- CuCl2(001) facet, reaction Cu(CNCH3)* + 2 Cl* → Cu vacancy + CuCl2(CNCH3)(g) at a top Cu atom (originally bonded to 4 Cl), surface unit cell of 1.67 nm²: HSE06-D3(BJ)//r2SCAN+rVV10 (remark: not checked against measurements; a lower magnetic state may exist; a structure isn't fully relaxed; another spin state is close in energy; includes a change of distant moments; its electronic state is in doubt) desorption energy of the etch product 2.20 eV
- amorphous ZrF4 model, reaction ZrI3* + F* → Zr vacancy + ZrFI3(g) at a top Zr atom (originally bonded to 6 F), surface unit cell of 1.39 nm²: r2SCAN+rVV10 (remark: not checked against measurements; one site of one small amorphous model) desorption energy of the etch product 1.97 eV
- fluorinated (111)-oriented slab of bixbyite Y2O3 with 3.1 × 10¹⁴ fluorine atoms per cm², reaction Y(NMe2)2* + F* → Y vacancy + YF(NMe2)2(g) at a top Y atom (originally bonded to 3 O and 3 F), surface unit cell of 1.94 nm²: ωB97M-V//r2SCAN+rVV10 (remark: not checked against measurements; a state may be metastable) desorption energy of the etch product 7.84 eV
- LaCl3(10-10) facet, reaction La(PEt3)2* + 3 Cl* → La vacancy + LaCl3(PEt3)2(g) at a top La atom (originally bonded to 8 Cl), surface unit cell of 1.96 nm²: HSE06-D3(BJ)//r2SCAN+rVV10 (remark: not checked against measurements; a state may be metastable) desorption energy of the etch product 4.58 eV
- α-phase PdCl2(110), reaction PdH2* → Pd vacancy + PdH2(g) at a top Pd atom (originally bonded to 4 Cl), surface unit cell of 1.55 nm²: HSE06-D3(BJ)//r2SCAN+rVV10 (remark: not checked against measurements; a state may be metastable) desorption energy of the etch product 3.82 eV
- rutile-structured SnO2(110) after surface fluorination to 9.3 F/nm², reaction Sn(PMe3)* + 4 F* → Sn vacancy + SnF4(PMe3)(g) at a top Sn atom (originally bonded to 5 O and 1 F), surface unit cell of 1.29 nm²: HSE06-D3(BJ)//r2SCAN+rVV10 (remark: not checked against measurements; a state may be metastable; sensitive to the slab's thickness) desorption energy of the etch product 4.71 eV
- HfF4(-111) facet, reaction Hf(C2H5)2* + 2 F* → Hf vacancy + HfF2(C2H5)2(g) at a top Hf atom (originally bonded to 6 F), surface unit cell of 1.78 nm²: r2SCAN+rVV10 (remark: not checked against measurements) desorption energy of the etch product 3.00 eV
- chlorinated monoclinic HfO2(-111), with 9.2 Cl per nm², reaction Hf(OiPr)4* → Hf vacancy + Hf(OiPr)4(g) at a top Hf atom (originally bonded to 4 O and 3 Cl), 1.31 nm² cell: RPBE//r2SCAN+rVV10 (remark: not checked against measurements; a state may be metastable; includes the strain of a crowded layer; may include a rearrangement of the surface) desorption energy of the etch product -1.37 eV
- Rh(111) + adatom, reaction Rh(acac)3* → Rh(acac)3(g) at the added Rh atom (originally bonded to 3 Rh), surface unit cell of 1.55 nm²: RPBE//r2SCAN+rVV10 (remark: not checked against measurements; a state may be metastable; crowded by its periodic images; its electronic state is in doubt; r2SCAN+rVV10's magnetism here may be an artefact) desorption energy of the etch product -1.93 eV
- β-PbF2(111) surface, reaction Pb(NH3)2* + 2 F* → Pb vacancy + PbF2(NH3)2(g) at a top Pb atom (originally bonded to 7 F), surface unit cell of 1.35 nm²: RPBE//r2SCAN+rVV10 (remark: not checked against measurements; a state may be metastable; the vacancy's form may be peculiar to r2SCAN+rVV10) desorption energy of the etch product 2.19 eV
- ZnF2(110) facet, reaction Zn(acnac)* + F* → Zn vacancy + ZnF(acnac)(g) (acnac = 4-iminopent-2-en-2-olate) at a top Zn atom (originally bonded to 5 F), surface unit cell of 1.65 nm²: RPBE//r2SCAN+rVV10 (remark: not checked against measurements) desorption energy of the etch product 1.12 eV
- InF3(01-12) facet, reaction In(tfac)3* → In vacancy + In(tfac)3(g) (tfac = trifluoroacetylacetonate) at a top In atom (originally bonded to 6 F), surface unit cell of 1.17 nm²: RPBE//r2SCAN+rVV10 (remark: not checked against measurements; a state may be metastable; crowded by its periodic images) desorption energy of the etch product -1.51 eV
- α-AlF3(01-12) carrying one AlF3 adspecies, reaction Al(dmae)3* → Al(dmae)3(g) (dmae = 2-dimethylaminoethoxide) at the added Al atom (originally bonded to 5 F), surface unit cell of 1.92 nm²: RPBE//r2SCAN+rVV10 (remark: not checked against measurements) desorption energy of the etch product 0.63 eV
- fluorinated (-111) facet of m-HfO2 carrying 18.3 F per square nanometre, reaction Hf(NH3)* + 4 F* → Hf vacancy + HfF4(NH3)(g) at a top Hf atom (originally bonded to 6 F; already out on the surface, 6.3 Å from its lattice site), 1.31 nm² cell of a rebuilt version of the surface: ωB97M-V//r2SCAN+rVV10 (remark: not checked against measurements; the surface has many rebuilt forms, and lower ones may exist; the surface is metastable, as it has a lower form) desorption energy of the etch product 3.07 eV
- amorphous HfOF2 model, reaction Hf(acac)* + 3 F* → Hf vacancy + HfF3(acac)(g) at a top Hf atom (originally bonded to 6 F), surface unit cell of 1.39 nm²: HSE06-D3(BJ)//r2SCAN+rVV10 (remark: not checked against measurements; one site of one small amorphous model) desorption energy of the etch product 2.91 eV
- CdF2(111) facet, reaction CdH* + F* → Cd vacancy + CdHF(g) at a top Cd atom (originally bonded to 7 F), surface unit cell of 1.50 nm²: RPBE//r2SCAN+rVV10 (remark: not checked against measurements; a state may be metastable) desorption energy of the etch product 1.24 eV